Calculated properties

Compound	Case	Theory	Remark	Result
Cl adatom on Cl-precovered (9.1 per nm²), Si-terminated NbSi₂(10-12)	1.53 nm² of surface per periodic cell	r2SCAN+rVV10//rev-vdW-DF2	the same calculation in rev-vdW-DF2 missed its lab check on clean surfaces; the surface itself rearranges; the layer rearranges into a higher form than its reference, and a lower one may exist; the layer has a lower arrangement that the search missed; the search may have missed a lower arrangement of the layer; may include a further rebuilding of the surface	ΔE_ads (negative for stable adsorption) -3.53 eV; ΔE_ads relative to the clean surface (positive = weaker adsorption) 0.28 eV
MoO₂Cl₂ on the GaAs(100)-(2×2):As-S dimer surface	coverage 0.78 × 10¹⁴ cm⁻², molecular state	r2SCAN+rVV10	not checked against measurements	binding energy to the surface (negative if bound) -0.77 eV
SiMe3(NHSiMe3) adsorbed on bare monoclinic HfO2(001)	coverage 0.95 per nm², intact	ωB97M-V//r2SCAN+rVV10	not checked against measurements; the surface is metastable, as it has a lower form; at best metastable, as a reacted form is lower in r2SCAN+rVV10; a bond of the surface opens	binding energy to the surface (negative if bound) -1.56 eV
AlH(CH₃)₂ adsorbed on (110)-oriented, Al/Ir-terminated IrAl after prior adsorption of 9.8 F atoms per nm²	1.02 nm² of surface per periodic cell	optB88-vdW//rev-vdW-DF2	the same calculation in rev-vdW-DF2 missed its lab check on clean surfaces; the surface itself rearranges; the layer rearranges into a higher form than its reference, and a lower one may exist; an adsorbed state may be short-lived; it may split as it lands; the layer has a lower arrangement that the search missed; the search may have missed a lower arrangement of the layer; may include a further rebuilding of the surface	ΔE_ads (negative for stable adsorption) -3.93 eV
AlH3(N(CH3)3) adsorbed on Rh(111) precovered with 2.5 Me-amd per nm²	1.57 nm² cell, Me-amd: N,N'-dimethylacetamidinate	RPBE//rev-vdW-DF2	the same calculation in rev-vdW-DF2 missed its lab check on clean surfaces; it may split as it lands	ΔE_ads (negative for stable adsorption) -0.99 eV
Ni(CH₂CHCH₂)₂ on Ni-terminated δ-Ni₂Si(100) (b < a < c setting) with 8.6 SiCl nm⁻² preadsorbed	1.05 nm² of surface per periodic cell	r2SCAN+rVV10//rev-vdW-DF2	the same calculation in rev-vdW-DF2 missed its lab check on clean surfaces; the layer has a lower arrangement that the search missed	ΔE_ads (negative for stable adsorption) -0.53 eV
HF adsorbate on Al/Cu-terminated θ-phase CuAl₂(101)	-	RPBE//rev-vdW-DF2	the same calculation in rev-vdW-DF2 missed its lab check	ΔE_ads (negative for stable adsorption) -0.06 eV
Si₂H₆ adsorbed on the silicon-terminated (112) face of tetragonal WSi₂ already covered with 6.4 bromine atoms per square nanometer	1.24 nm² of surface per periodic cell	r2SCAN+rVV10//rev-vdW-DF2	the same calculation in rev-vdW-DF2 missed its lab check on clean surfaces; the surface itself rearranges; the layer has a lower arrangement that the search missed	ΔE_ads (negative for stable adsorption) -0.35 eV; ΔE_ads relative to the clean surface (positive = weaker adsorption) 0.03 eV
NiCl₂ adsorbed on (111)-oriented, Ni/Si-terminated NiSi after prior adsorption of 2.6 H atoms per nm²	1.16 nm² of surface per periodic cell	RPBE//rev-vdW-DF2	the same calculation in rev-vdW-DF2 missed its lab check on clean surfaces; the layer rearranges into a higher form than its reference, and a lower one may exist; it may split as it lands	ΔE_ads (negative for stable adsorption) -2.73 eV; ΔE_ads relative to the clean surface (positive = weaker adsorption) 0.22 eV
atomic I adsorbed on Ru/Si-terminated CsCl-type RuSi(110) precovered with 12.3 F per nm²	0.97 nm² of surface per periodic cell	rev-vdW-DF2	this method missed its lab check on clean surfaces; the surface itself rearranges; the layer rearranges into a lower form than its reference; the layer has a lower arrangement that the search missed; may include a further rebuilding of the surface	ΔE_ads (negative for stable adsorption) -2.45 eV; ΔE_ads relative to the clean surface (positive = weaker adsorption) 0.28 eV
GaMe3 adsorbed on α-cristobalite SiO2(101) with 4.9 OCH3 per nm²	coverage 0.61 per nm², intact	HSE06-D3//r2SCAN+rVV10	not checked against measurements; at best metastable, as a reacted form is lower in r2SCAN+rVV10	binding energy to the surface (negative if bound) -0.67 eV
BH₃ on Mo(321) with 3.0 preadsorbed (CH₃)₃CN per nm²	1.67 nm² of surface per periodic cell	r2SCAN+rVV10//rev-vdW-DF2	the same calculation in rev-vdW-DF2 missed its lab check on clean surfaces; the layer rearranges into a lower form than its reference; the search may have missed a lower arrangement of the layer	ΔE_ads (negative for stable adsorption) -3.37 eV
C₂H₆ adsorbed on OH/H₂O-terminated GaN(0001), 3 OH and 1 H₂O per 4 top Ga atoms	coverage 0.95 × 10¹⁴ cm⁻², molecular state	RPBE-D3//r2SCAN+rVV10	not checked against measurements; the slab has an unscreened polarization field; the surface is metastable, as it has a lower form	binding energy to the surface (negative if bound) -0.22 eV
WCl₅ on fluorinated monoclinic ZrO₂(-111) with 18.0 F/nm²	coverage 0.75 × 10¹⁴ cm⁻², molecular state	ωB97M-V//r2SCAN+rVV10	not checked against measurements; the surface is metastable, as it has a lower form; a bond of the surface opens	binding energy to the surface (negative if bound) -1.15 eV
NH3 adsorbed on Ru(10-15) precovered with 1.8 PhEt per nm²	1.69 nm² cell, PhEt: ethylbenzene	RPBE//rev-vdW-DF2	the same calculation in rev-vdW-DF2 missed its lab check on clean surfaces	ΔE_ads (negative for stable adsorption) -0.49 eV
SiH₂Cl₂ adsorbed on the Si-terminated TaSi₂(10-12) surface precovered with 11.8 Si atoms/nm²	1.53 nm² of surface per periodic cell	r2SCAN+rVV10//rev-vdW-DF2	the same calculation in rev-vdW-DF2 missed its lab check on clean surfaces	ΔE_ads (negative for stable adsorption) -0.48 eV
TiCl4 adsorbed on Al-terminated γ-TiAl(110) precovered with 17.5 Al per nm²	1.37 nm² of surface per periodic cell	RPBE//rev-vdW-DF2	the same calculation in rev-vdW-DF2 missed its lab check on clean surfaces	ΔE_ads (negative for stable adsorption) 0.23 eV; ΔE_ads relative to the clean surface (positive = weaker adsorption) 1.50 eV
Hf(NMe2)4 adsorbed on bare anatase TiO2(001)	coverage 0.78 × 10¹⁴ cm⁻², molecular state	RPBE-D3//r2SCAN+rVV10	not checked against measurements; the real surface's reconstruction is left out; the surface is metastable, as it has a lower form; at best metastable, as a reacted form is lower in r2SCAN+rVV10; a bond of the surface opens	binding energy to the surface (negative if bound) -4.02 eV
Si3H8 adsorbed on Si-terminated MnP-type RhSi(011) (axes b < a < c) precovered with 4.4 PF3 per nm²	1.58 nm² of surface per periodic cell	RPBE//rev-vdW-DF2	the same calculation in rev-vdW-DF2 missed its lab check on clean surfaces; it may split as it lands	ΔE_ads (negative for stable adsorption) 0.19 eV
SiMe3Cl adsorbed on zinc-blende ZnS(110), with one H2S for each top Zn, a third of them split into SH and H	coverage 0.82 × 10¹⁴ cm⁻², molecular state	RPBE-D3//r2SCAN+rVV10	not checked against measurements	binding energy to the surface (negative if bound) -0.42 eV
CH₃* on Al/Ni-terminated NiAl(110) with Ni* preadsorbed at 22.4 nm⁻²	0.94 nm² of surface per periodic cell	r2SCAN+rVV10//rev-vdW-DF2	the same calculation in rev-vdW-DF2 missed its lab check on clean surfaces; the surface itself rearranges; may include the slab's own magnetism; the program warned about an electronic state; the layer rearranges into a lower form than its reference	ΔE_ads (negative for stable adsorption) -2.27 eV; ΔE_ads relative to the clean surface (positive = weaker adsorption) -0.58 eV
Al(N(CH3)2)3 adsorbed on Al-terminated RuAl(100) precovered with 6.2 CO per nm²	1.61 nm² of surface per periodic cell	r2SCAN+rVV10//rev-vdW-DF2	the same calculation in rev-vdW-DF2 missed its lab check on clean surfaces; an adsorbed state may be short-lived	ΔE_ads (negative for stable adsorption) -0.70 eV
Ir(Me-amd)(CO)2 adsorbed on Ir(111) precovered with 6.2 CH3 per nm²	1.61 nm² cell, Me-amd: N,N'-dimethylacetamidinate	RPBE//rev-vdW-DF2	the same calculation in rev-vdW-DF2 missed its lab check on clean surfaces	ΔE_ads (negative for stable adsorption) 1.17 eV; ΔE_ads relative to the clean surface (positive = weaker adsorption) 2.63 eV
PH3 adsorbed on TiN(111), with a full layer of F in the places of the next N	coverage 1.08 per nm², intact	vdW-DF2	not checked against measurements; an idealized termination	binding energy to the surface (negative if bound) -0.17 eV
Ta(NMe2)5 adsorbed on hydroxylated hexagonal La2O3(0001), with 10.0 OH per nm²	coverage 0.83 per nm², intact	rev-vdW-DF2//r2SCAN+rVV10	not checked against measurements; one of several forms of this termination; the surface is metastable, as it has a lower form; a bond of the surface opens	binding energy to the surface (negative if bound) -1.07 eV
SF₆ adsorbed at a hydroxylated wurtzite ZnO(0001) surface bearing 5.6 OH in bridging sites per nm²	coverage 0.92 × 10¹⁴ cm⁻², molecular state	RPBE-D3//r2SCAN+rVV10	not checked against measurements; the slab has an unscreened polarization field	binding energy to the surface (negative if bound) -0.25 eV
SiHCl₃ on Mo₃Si(110) with Si termination and an Mo precoverage of 17.7 per nm²	1.35 nm² of surface per periodic cell	RPBE//rev-vdW-DF2	the same calculation in rev-vdW-DF2 missed its lab check on clean surfaces; an adsorbed state may be short-lived; it may split as it lands	ΔE_ads (negative for stable adsorption) -0.31 eV; ΔE_ads relative to the clean surface (positive = weaker adsorption) -0.51 eV
ZrCl₄ over fluorinated c-In₂O₃(111) (bixbyite, 10.1 F per nm²)	coverage 0.56 × 10¹⁴ cm⁻², molecular state	ωB97M-V//r2SCAN+rVV10	not checked against measurements; one of several forms of this termination; a bond of the surface opens	binding energy to the surface (negative if bound) -2.63 eV
SiCl₄* on Si-terminated C54-TiSi₂(111) precovered by F* at 13.2 nm⁻²	1.36 nm² of surface per periodic cell	optB88-vdW//rev-vdW-DF2	the same calculation in rev-vdW-DF2 missed its lab check on clean surfaces; the surface itself rearranges; the layer rearranges into a lower form than its reference; the layer has a lower arrangement that the search missed; the search may have missed a lower arrangement of the layer; may include a further rebuilding of the surface; the layer is metastable	ΔE_ads (negative for stable adsorption) -0.50 eV; ΔE_ads relative to the clean surface (positive = weaker adsorption) -0.01 eV
HNMe2 adsorbed on hydroxylated MgO(111), with 13.1 bridging OH per nm²	coverage 1.09 × 10¹⁴ cm⁻², molecular state	rev-vdW-DF2//r2SCAN+rVV10	not checked against measurements	binding energy to the surface (negative if bound) -0.38 eV
Si3H8 adsorbed on Si-terminated PtSi(011) (axes b < a < c) precovered with 3.8 CH3 per nm²	1.58 nm² of surface per periodic cell	RPBE//rev-vdW-DF2	the same calculation in rev-vdW-DF2 missed its lab check on clean surfaces	ΔE_ads (negative for stable adsorption) 0.33 eV; ΔE_ads relative to the clean surface (positive = weaker adsorption) 0.03 eV
CoCp2 adsorbed on Ge(100)-(2×1), with one OH and one H on each dimer, and every OH on the same side of the row	coverage 0.78 × 10¹⁴ cm⁻², molecular state	r2SCAN+rVV10	not checked against measurements; the gap nearly closes, so it's sensitive to the cell and method	binding energy to the surface (negative if bound) -0.67 eV